## CaS2C2O6Br6 (R-3)
SevenNet-0+D3(BJ) (machine-learned potential) results
lowest optical phonon frequency at Γ (imaginary shown as negative): 18.05 1/cm

## ordered CeCoSi0.5Ge0.5H (P4mm)
DFT-PBEsol results
volume: 14.0 Å³/atom

## TiSn2S6 (R-3)
rVV10 results
electronic density of states near the Fermi level (within about 0.2 eV): 0.208 states/eV per atom
Hill shear modulus: 18.62 GPa
Young's modulus (Voigt–Reuss–Hill average): 47.87 GPa
c11: 107.5 GPa
c12: 36.10 GPa
c13: 19.83 GPa

## OsO2F4 (P61), +1% biaxial strain in the (0001) plane
r²SCAN+D3(BJ) results
unit-cell parameter a: 4.949 Å
c-axis length: 27.06 Å
mass per unit volume: 5.176 g cm⁻³
mean NN distance: 1.792 Å
shortest Os–X distance (X in the first shell): 1.680 Å
distance from Os to its farthest first-shell neighbor: 1.910 Å

## C12H8AuN5O3 (C2)
HISS+SOC results
electron band mass: 4.49 m_e

## CoMn3Nb2 (R-3m)
MACE-MPA-0 (machine-learned potential) results
volume: 13.0 Å³/atom

## Bi2SnHf6 (P-62m)
PET-OMat-S (machine-learned potential) results
lowest optical phonon frequency at Γ (imaginary shown as negative): 47.45 1/cm

## CH4N2Se (Pmc2_1), using the CH4N2S cell parameters
HSE06+D3 results
mean NN distance: 1.159 Å
average distance from the Se site to the atoms in its nearest-neighbour shell: 1.863 Å